MACE-MPA-0 (machine-learned potential) gives tetragonal Co2Cu5 [I4/mmm] a formation enthalpy of 0.0 eV/atom.
In experiments on CrB2 (P6/mmm), the formation enthalpy is -30 kcal/mol (298 K). PET-OMat-S (machine-learned potential) gives AlB2-type CrB2 a formation enthalpy of -0.3 eV/atom.
r²SCAN+SOC gives orthorhombic Zr3AuC [Cmcm] (remark: doubtful: it includes the strain energy of another functional's geometry) a formation enthalpy of -0.8 eV/atom.
SevenNet-0 (machine-learned potential) predicts that tetragonal La5YAg4 [P4/mmm] has a formation enthalpy of -0.2 eV/atom.
PET-OMat-S (machine-learned potential) gives EuZn11 [I41/amd] a formation enthalpy of -0.2 eV/atom.
MS1 predicts that ScSb5Se3Te6 [Cm] (remark: doubtful: it includes the strain energy of another functional's geometry) has a formation enthalpy of -0.4 eV/atom.
DFT (PBEsol) gives rhombohedral LaRh2CoGa4 [R-3m] a formation enthalpy of -0.6 eV/atom.
r²SCAN+rVV10 gives a 2D form of trigonal Co2NiTe6 [P-31m] (1 layer thick) a formation enthalpy of -0.1 eV/atom.
DFT (r2SCAN) gives monoclinic MgSn3O4 [C2/m] (remark: doubtful: it includes the strain energy of another functional's geometry) a formation enthalpy of -1.7 eV/atom.
MS-PBEl gives tetragonal Pt2CuGa [I4/mmm] (remark: doubtful: it includes the strain energy of another functional's geometry) a formation enthalpy of -0.5 eV/atom.
DFT (LDA) predicts that monoclinic Ga3P2As [C2/m] (remark: doubtful: it includes the strain energy of another functional's geometry) has a formation enthalpy of -0.2 eV/atom.
PET-OMAD-S (machine-learned potential) predicts that orthorhombic CaGa2Sn [Pnma] has a formation enthalpy of -0.4 eV/atom.
DFT (LDA) predicts that cubic Ti2MnFe [Fm-3m] (remark: doubtful: it includes the strain energy of another functional's geometry) has a formation enthalpy of -0.4 eV/atom.
DFT (r2SCAN) predicts that tetragonal Pb3Sn2SSe4 [I4/mmm] has a formation enthalpy of -0.6 eV/atom.
HSE06+D3(BJ) gives monoclinic ordered TaSe0.75S1.25 [Cm] a formation enthalpy of -1.1 eV/atom.
hybrid DFT (HSE06) gives Ba3SrCa2 [P4/mmm] (remark: doubtful: it includes the strain energy of another functional's geometry) a formation enthalpy of 0.0 eV/atom.